DFT results

NaLuCl4 (space group Pbcn) / r2SCAN+rVV10 shifted to the HSE06 gap / n$_a$(589 nm): 1.73 / RI at 589 nm (along b): 1.74 / refractive index along the c axis at 589 nm: 1.73